Simulation summary

Calculations on a rhombohedral Sr2NBr (10-14)/monoclinic Pb2O3 (10-1) junction with r²SCAN+rVV10 with HSE06 band edges yield a valence band offset (Sr2NBr relative to Pb2O3) of 1.32 eV and a conduction band offset (Sr2NBr relative to Pb2O3) of 2.21 eV.
Calculations on R-3m RbErO2(10-14) on C2/c Nb2O5(111) with r²SCAN+rVV10 with HSE06 band edges (remark: 4f levels left out) yield a valence band offset (RbErO2 relative to Nb2O5) of 2.16 eV and a conduction band offset (RbErO2 relative to Nb2O5) of 3.14 eV.
Calculations on a tetragonal CuBS2 (103)/tetragonal SnO2 (101) junction with r²SCAN+rVV10 with HSE06 band edges yield a valence band offset (CuBS2 relative to SnO2) of 1.92 eV and a conduction band offset (CuBS2 relative to SnO2) of 1.81 eV.
Calculations on an orthorhombic Na2S5 (110)/cubic Si (110) junction, lattice match 3 with r²SCAN+rVV10 with HSE06 band edges yield a valence band offset (Na2S5 relative to Si) of -1.05 eV and a conduction band offset (Na2S5 relative to Si) of 0.610 eV.
With r²SCAN+rVV10 with HSE06 band edges, we obtain for a cubic SrO (100)/trigonal Te (10-10) junction a valence band offset (SrO relative to Te) of -1.69 eV and a conduction band offset (SrO relative to Te) of 2.67 eV.
Calculations on an orthorhombic RuSb2 (101)/tetragonal SnO2 (110) junction with r²SCAN+rVV10 with HSE06 band edges yield a valence band offset (RuSb2 relative to SnO2) of 2.78 eV and a conduction band offset (RuSb2 relative to SnO2) of 0.454 eV.
Calculations on Pm-3m RbCaF3(100) on Fd-3m Si(100), fit 2 with r²SCAN+rVV10 with HSE06 band edges yield a valence band offset (RbCaF3 relative to Si) of -5.40 eV and a conduction band offset (RbCaF3 relative to Si) of 2.20 eV.
Calculations on a cubic YNiSb (100)/monoclinic TaON (11-1) junction with r²SCAN+rVV10 with HSE06 band edges yield a valence band offset (YNiSb relative to TaON) of 2.70 eV and a conduction band offset (YNiSb relative to TaON) of 0.0266 eV.
With r²SCAN+rVV10 with HSE06 band edges, we obtain for a trigonal Li2CeP2 (0001)/rhombohedral Bi2Se3 (0001) junction a valence band offset (Li2CeP2 relative to Bi2Se3) of 0.882 eV and a conduction band offset (Li2CeP2 relative to Bi2Se3) of 2.10 eV.
With r²SCAN+rVV10 with HSE06 band edges, we obtain for a tetragonal Bi2O2Se (101)/orthorhombic Cu2MgSiS4 (010) junction a valence band offset (Bi2O2Se relative to Cu2MgSiS4) of 0.648 eV and a conduction band offset (Bi2O2Se relative to Cu2MgSiS4) of -1.51 eV.
With r²SCAN+rVV10 with HSE06 band edges, we obtain for a hexagonal LiNbO2 (0001)/trigonal SnSe2 (0001) junction a valence band offset (LiNbO2 relative to SnSe2) of 0.782 eV and a conduction band offset (LiNbO2 relative to SnSe2) of 1.87 eV.
Calculations on a rhombohedral AgInO2 (01-12)/hexagonal BN (0001) junction with r²SCAN+rVV10 with HSE06 band edges yield a valence band offset (AgInO2 relative to BN) of 0.273 eV and a conduction band offset (AgInO2 relative to BN) of -3.63 eV.